crystal  space group  system  functional  work function φ [eV]
beta-PtO2  Pnnm  (001) surface, 7.9 Å film  r²SCAN  5.80
PdNi2B  Cmcm  (001) surface, 10.0 Å film  GGA-PBEsol  4.25